First-principles data

triclinic Au2 Br5 I1 Rb2 in P1 | PBE (remark: doubtful: it includes the strain energy of another functional's geometry) | formation energy referenced to the C2/m phases of RbAuI₃ and RbAuBr₃: 0.277 meV per atom
W6C5 in C2/m, (110) surface, 8.7 Å film | LDA (remark: doubtful: it includes the strain energy of another functional's geometry) | surface energy σ: 2.65 J/m²